Simulation summary

Q: What does DFT (r2SCAN) give for Cd3SSeTe in P3m1?
A: The heat of formation is -0.67 eV atom⁻¹.

Q: What does DFT-PBEsol give for CuIrAl in Pmmm?
A: The heat of formation is -0.23 eV atom⁻¹.

Q: What does DFT-PBEsol give for ordered AlP0.2As0.8 in Cm?
A: The heat of formation is -0.46 eV atom⁻¹.

Task: estimate the DFT-PBE result for HfSiO4 in P-3m1.
Answer: heat of formation -2.80 eV atom⁻¹
Experimentally, HfSiO4 (hafnon (zircon structure), I41/amd) has a formation enthalpy of -2050.6 kJ/mol (298 K, drop solution calorimetry).

Q: What does AM05 give for ordered Si0.5Ge2.5Sb4 in Pm (remark: doubtful: it includes the strain energy of another functional's geometry)?
A: The heat of formation is 0.29 eV atom⁻¹.

Q: What does MACE-MPA-0 (machine-learned potential) give for LaLuTi2O6 in P4/mmm?
A: The heat of formation is -3.16 eV atom⁻¹.

Task: estimate the DFT (LDA) result for InMnF4 in P-43m (remark: not the ground state).
Answer: heat of formation -2.13 eV atom⁻¹

Task: estimate the DFT-PBEsol result for SrV2O6 (strontium metavanadate) in Fm-3m (remark: doubtful: it includes the strain energy of another functional's geometry).
Answer: heat of formation -2.51 eV atom⁻¹

Task: estimate the DFT (LDA) result for ordered GeSe0.5Te0.5 in P4/mmm.
Answer: heat of formation -0.10 eV atom⁻¹

Task: estimate the PBE+U result for Sr2Ca2Mn2O7 in P21/c.
Answer: heat of formation -2.78 eV atom⁻¹

Task: estimate the DFT-PBEsol result for FeAs (iron monoarsenide) in Fm-3m (remark: not the ground state).
Answer: heat of formation 0.20 eV atom⁻¹
In experiments on FeAs (westerveldite, Pnma), the formation enthalpy is -43.51 kJ/mol (298.15 K).

Task: estimate the PW91 result for In3As2Sb in I-4m2.
Answer: heat of formation -0.20 eV atom⁻¹

Task: estimate the DFT (r2SCAN) result for ordered In0.8Ga0.2P in R3m (remark: doubtful: it includes the strain energy of another functional's geometry).
Answer: heat of formation -0.38 eV atom⁻¹

Q: What does PET-OMAD-S (machine-learned potential) give for GeSiCSn in Pmm2?
A: The heat of formation is 0.42 eV atom⁻¹.

Q: What does PBE+D3(BJ) give for NbPBr in P-6m2?
A: The heat of formation is -0.44 eV atom⁻¹.

Task: estimate the DFT-PBEsol result for SnGeSiN4 in Cm (remark: doubtful).
Answer: heat of formation -0.22 eV atom⁻¹

Task: estimate the DFT-PBEsol result for Mo6C5 in C2/m.
Answer: heat of formation -0.04 eV atom⁻¹

Q: What does DFT-PBE give for ordered Nb0.5Ta0.5N in P-3m1 (remark: doubtful: it includes the strain energy of another functional's geometry)?
A: The heat of formation is -0.97 eV atom⁻¹.

Task: estimate the DFT (LDA) result for Ru2Co3Si10 in I4/mmm.
Answer: heat of formation -0.50 eV atom⁻¹

Q: What does rev-vdW-DF2 give for PbTi2SnS6 in P4/mmm (remark: doubtful: it includes the strain energy of another functional's geometry)?
A: The heat of formation is -0.89 eV atom⁻¹.

Task: estimate the revPBE+D3(BJ) result for ordered Sn0.25Si0.75C in Amm2 (remark: doubtful: it includes the strain energy of another functional's geometry).
Answer: heat of formation 0.08 eV atom⁻¹

Task: estimate the DFT (r2SCAN) result for GeSiO4 in Pmn21 (remark: doubtful: it includes the strain energy of another functional's geometry).
Answer: heat of formation -2.36 eV atom⁻¹

Q: What does SevenNet-0+D3(BJ) (machine-learned potential) give for BaZrO2I2 in P4mm?
A: The heat of formation is -2.50 eV atom⁻¹.

Task: estimate the DFT (LDA) result for TaGeC2 in P3m1 (P3m1 configuration, 25% heteroatomic pairs).
Answer: heat of formation 0.30 eV atom⁻¹

Q: What does DFT-PBE give for Fe5CoNi4 in C2/m?
A: The heat of formation is -0.04 eV atom⁻¹.

Q: What does DFT (r2SCAN) give for Fe2CoPt in P-6m2 (remark: doubtful: it includes the strain energy of another functional's geometry)?
A: The heat of formation is 0.01 eV atom⁻¹.

Task: estimate the DFT-PBE result for Au3Ag3In2Sn in P3m1.
Answer: heat of formation -0.05 eV atom⁻¹

Task: estimate the DFT (r2SCAN) result for VTaGe4 in Pmc21.
Answer: heat of formation -0.11 eV atom⁻¹

Q: What does DFT-PBE give for MoSeTe in P-6m2 (remark: doubtful: it includes the strain energy of another functional's geometry)?
A: The heat of formation is -0.38 eV atom⁻¹.

Task: estimate the PET-MAD-S 1.6 (machine-learned potential) result for CdPb in P-6m2.
Answer: heat of formation 0.09 eV atom⁻¹

Q: What does r2SCAN+rVV10 give for Pt2NiAg2Cu7 in Pmm2?
A: The heat of formation is -0.01 eV atom⁻¹.

Task: estimate the DFT-PBEsol result for FeCoGa2 in P21.
Answer: heat of formation -0.18 eV atom⁻¹